Simulation summary

Q: What does r²SCAN give for an interstitial C impurity at the (1 -4 0)/(-10 -2 7) asymmetric Σ51 boundary, 48.9°, in bcc Mo (number 64 of 123 candidate sites, most stable first, ranked by a machine-learned force field, solute areal density 0.81 nm⁻²) (remark: not checked against measurements)?
A: The solute segregation energy with respect to the most stable solute site in bulk Mo (negative for attraction) is -0.96 eV.

Q: What does optB88-vdW//rev-vdW-DF2 give for the reaction Ta(NH)F2* → Ta(HF)NF* on N-terminated ε-TaN(10-11) (remark: this method puts whole depositions too far uphill)?
A: The surface reaction energy ΔE, each adsorbate in its own cell is 1.88 eV.

Task: estimate the PBE0-D3(BJ) result for gaseous Sn(SiH3)Cl3.
Answer: dipole moment 3.95 D, HOMO energy, E_HOMO -8.69 eV, theoretical HOMO-LUMO energy gap 6.48 eV, zero-point vibrational energy 74.1 kJ/mol, standard-state entropy at 298 K 403 J/(mol K) and harmonic frequency of the strongest IR band 826 cm⁻¹

Task: estimate the ωB97X-D3(BJ) result for gaseous TaF5(CO) (name: carbonylpentafluorotantalum).
Answer: min. Ta-F distance (centre to ligand) 1.843 Å, maximum centre-to-ligand Ta–F distance 1.881 Å, r(Ta-C) 2.516 Å, smallest C–Ta–F valence angle 79 deg, maximum C-Ta-F angle 180 deg and minimum F-Ta-F angle 88 deg

Q: What does r²SCAN molecular dynamics give for the recoil ejection of SiCl from the surface of Si(100)-(2×1):H surface (one H per dimer atom) after substitution of Cl for H at 5.1 sites/nm² (single 9.554 eV recoil event, entire SiCl fragment knocked perpendicularly away from the surface, initially held by 3 Si–Si bonds with its Si atom 1.93 Å lower than the highest atom, lateral cell area 1.18 nm², 0 K)?
A: The potential energy change at 9.71 fs is 0.95 eV, the potential energy change at 20.17 fs is 2.78 eV, the potential energy change at 33.78 fs is 4.80 eV, the potential energy change at 49.14 fs is 5.99 eV, the potential energy change at 68.94 fs is 6.62 eV and the potential energy change at 93.14 fs is 6.59 eV.

Q: What does B2GP-PLYP-D3(BJ)//ωB97X-D3(BJ) give for the gas-phase dissociative electron attachment e⁻ + LaCl3(NHMe2) → LaCl2(NHMe2) + Cl⁻ (remark: not checked against measurements)?
A: The 0 K thermochemical limit for the reaction is 2.19 eV.

Task: estimate the PBEsol ΔSCF on r²SCAN+rVV10 geometries result for a Sn atom (bonded to 4 N, and to O of the surface) of intact adsorbed Sn(NMe2)4 on non-crystalline InGaZnO4 carrying 6.9 OH per nm² of surface (0.86 nm⁻² coverage) (remark: not checked against measurements; one small patch, and a learned potential made the glass; the surface is metastable, as it has a lower form; at best metastable, as a reacted form is lower).
Answer: core-level Sn 3d5/2 binding-energy shift (relative to Sn bonded to 4 N in gaseous Sn(NMe2)4) 0.21 eV

Task: estimate the HSE06+D3(BJ)//r²SCAN+rVV10 result for a 6-atom Cu cluster on bare hexagonal La2O3(0001) (lowest total energy among the structures sampled, no cluster-surface reaction) (remark: the same calculation in r2SCAN+rVV10 missed its lab check).
Answer: binding energy per atom relative to isolated adatoms (positive = bound) 1.30 eV, per-atom atomisation energy of the adsorbed cluster into gas-phase atoms, leaving the clean slab 2.41 eV and fragmentation energy, N → 4 + 2 atoms, both fragments adsorbed 1.87 eV

Q: What does r²SCAN+rVV10 give for the reaction Si-N + H2O → Si-OH + H-N of one molecule with one Si-N bond in Si44N62H26 supercell representing amorphous SiN:H with 20 at% H (at one 1.79 Å bond picked for a low transition state and for a low product, with the attacked Si bonded to 1 H and 3 N, and the leaving N to 1 H and 2 Si at angles of 109° and 136° to the bond, at the transition state) (remark: the glass is a bond-switching model)?
A: The imaginary frequency (rest of the glass fixed) is 538 cm⁻¹, the Si···N separation of the attacked centre and the leaving atom is 1.97 Å, the Si···O separation of the attacked centre and the guest molecule's O is 1.87 Å, the separation of the migrating hydrogen from the molecule-derived oxygen is 1.07 Å and the interatomic distance between the departing N and the migrating H is 1.57 Å.

Q: What does r²SCAN give for Al (No. 225) (sheared along [110] on (001), cell otherwise free to relax) (remark: past the first instability in r2SCAN)?
A: The lowest phonon frequency at 21% shear strain (small-supercell wavevectors, translational modes excluded, negative if imaginary) is -1.17 THz.

Q: What does scalar-relativistic ωB97M-V give for the isolated neutral Br–Rb diatomic system (lowest state found, head-on (180° c.m. scattering), c.m. energies) (remark: not checked against measurements)?
A: The apsis of the collision at 1000 eV is 0.623 Å and the apsis of the collision at 3000 eV is 0.4385 Å.

Task: estimate the HSE06 on r²SCAN geometries result for an In atom (neighbours O at 2.10, 2.24, 2.26, 2.27, 2.31 and 2.35 Å; nearest metal Ga at 3.10 Å; 4.53 Å from the defect) at an O vacancy (charge +1; the missing O was bonded to 2 In and 1 Ga; nearest metals In at 2.0 Å, In at 2.1 Å, Ga at 2.8 Å, Zn at 3.7 Å and Ga at 3.8 Å) in non-crystalline In–Ga–Zn oxide with [In]:[Ga]:[Zn] = 2:1:1 (remark: a learned potential made the glass; this form is never the stable one in HSE06).
Answer: s-orbital spin population in the atom's PAW sphere 0.001 electrons, on-site p spin magnetisation within the PAW radius 0.000 electrons and d-orbital spin population in the atom's PAW sphere 0.000 electrons

Task: estimate the r²SCAN result for a nearest-neighbor F_O–C_Si pair in quartz (SiO2) (No. 154) (charge state -1, C1 symmetry).
Answer: average C–O bond length over 2 bonds to the defect C 1.408 Å, length of the defect's F-Si bond 1.655 Å and net μ_spin 0 Bohr magnetons

Task: estimate the rev-vdW-DF2 result for the reaction Ir(CH2CHCHCH2)Cp(g) + 2 HCHO(g) → Ir(s) + 9/2 C2H2(g) + 2 CO(g) + 3 H2(g) (remark: this method missed its lab check, putting depositions too far uphill).
Answer: reaction energy without zero-point or thermal corrections 9.69 eV, free energy change of the reaction at 200 °C, 1 bar of each gas 4.11 eV, free energy change of the reaction at 300 °C, 1 bar of each gas 3.13 eV and free energy change of the reaction at 400 °C, 1 bar of each gas 2.15 eV

Q: What does r²SCAN give for an O atom (bonded to 2 In and 2 Zn; 3.74 Å from the defect) at an O vacancy (charge 0; the missing O was bonded to 3 In and 1 Zn; nearest metals In at 2.0 Å, In at 2.4 Å, Zn at 2.6 Å, In at 2.8 Å and Zn at 3.4 Å) in amorphous indium zinc oxide with an atomic In:Zn ratio of 1:1 (remark: such values missed their lab check; a learned potential made the glass)?
A: The C_Q(¹⁷O) is -1.13 MHz and the η (EFG) is 0.80.

Q: What does GGA-PBEsol give for tetragonal (P42/nmc) ZrO2 with N on 3.12% of the anion sites and F on 3.12% of the anion sites (no external stress, supercell composition Zr32O60N2F2) (remark: the same calculation in r2SCAN+rVV10 missed its lab check)?
A: The mean static relative permittivity at constant strain is 59.9, the lowest principal static dielectric constant at constant strain is 20.7, the middle principal static relative permittivity at fixed strain is 68.4 and the highest principal static relative permittivity at constant strain is 90.7.

Q: What does PBE0-D3(BJ)//ωB97X-D3(BJ) give for the gas-phase dissociative electron attachment e⁻ + ZrF3Cl → ZrF3 + Cl⁻ (remark: not checked against measurements)?
A: The 0 K thermochemical limit for the reaction is 1.52 eV.

Task: estimate the transition-state theory on optB88-vdW//r²SCAN+rVV10 result for the reaction C5H7O2* + H2 → Hacac + H* at a full inhibitor layer of acetylacetone (enol) (bound by Hacac → C5H7O2* + ½ H2; 2.5 per nm²) on bare Ru(0001) (1.57 nm² cell, gas at 10 Pa) (remark: r2SCAN+rVV10 missed its lab check on layers' densities and losses; the adsorbed molecule has a nearly broken bond; with estimated vibrations).
Answer: log10 of the first-order rate constant for reaction of the adsorbed species, in s⁻¹, at 250 °C 9.4

Task: estimate the B3LYP-D4/C-PCM result for the first transition state in the aqueous cleavage of the Si-O bond of SiF3-OSi(OH)3 (a cluster model of SiO2) by water (helped by ethylenediamine) (3 further explicit waters, etchant at 1 mol/L, associative path; at this point: Si-O forms).
Answer: Si–O distance to the leaving group 1.579 Å, imaginary frequency (absolute value) 52 cm⁻¹, forming Si–O bond distance 2.607 Å and angle of the bond being formed to the leaving-group bond 79 deg

Task: estimate the HISS + transition-state theory with r²SCAN prefactors result for V_O in a-Ga2O3 (mean over samples) (remark: a learned potential made the glass; not checked against measurements).
Answer: activation energy of the defect's diffusivity at charge +2, 100 to 400 °C 1.96 eV

Q: What does transition-state theory on HSE06-D3(BJ)//r²SCAN+rVV10 give for the reaction N-H* + Ru(tmm)(CO)3 → N-Ru(CO)3(tmm·H)* (Ru(tmm)(CO)3 = tricarbonyl(trimethylenemethane)ruthenium) at a full inhibitor layer of trichloro(propyl)silane (bound by Si(nPr)Cl3 + H* → SiC3H7Cl2* + HCl; 2.6 per nm²) on non-crystalline Si3N4 with 4.3 surface NH2 and 4.3 surface NH per square nanometer (supercell area 1.16 nm², p_gas = 10 Pa) (remark: not checked against measurements; a higher saddle may lie on the way; from a constrained structure, not a true saddle; its edge-sharing tetrahedra may be unusually reactive; one patch of a glass that a learned potential made; the product can fall back, so it assumes a further step that takes 1 s; the slab has a lower form; with estimated vibrations)?
A: The log10 of the site-normalised net rate (s⁻¹) at 150 °C, parallel reactions not considered is -41.2, the log10 of the site-normalised net rate (s⁻¹) at 250 °C, parallel reactions not considered is -35.9 and the log10 of the site-normalised net rate (s⁻¹) at 350 °C, parallel reactions not considered is -32.3.

Q: What does r²SCAN+rVV10 give for w-AlN:Gd with Gd at 16.7% of cation sites (0 GPa, Al40Gd8N48 quasirandom supercell, single configuration)?
A: The static dielectric tensor component ε11 = ε22 at constant strain (3 ∥ c) is 9.41 and the static dielectric constant along c at fixed strain is 11.41.

Task: estimate the LAK on r²SCAN geometries result for an O atom (of a hydroxyl; neighbours Zn at 2.12 Å (which has 5 O), In at 2.24 Å (6 O), In at 2.31 Å (6 O); H at 0.996 Å; 1.0 Å from the defect) at interstitial H (charge -1; as a hydroxyl; nearest metals In at 2.3 Å, In at 2.5 Å, Zn at 2.5 Å, In at 2.6 Å and In at 2.8 Å) in non-crystalline In–Ga–Zn oxide with [In]:[Ga]:[Zn] = 4:2:3 (remark: such values missed their lab check; a learned potential made the glass; metals trap two of the electrons, and in HSE06 such forms are almost never as stable as charge +1).
Answer: C_Q(¹⁷O) -4.67 MHz and η (EFG) 0.62

Q: What does B2GP-PLYP-D3(BJ)//ωB97X-D3(BJ) give for the gas-phase ion-pair formation e⁻ + Hf(OEt)2 → Hf(OEt)⁺ + OEt⁻ + e⁻ (remark: not checked against measurements)?
A: The 0 K thermochemical limit for the reaction is 9.61 eV.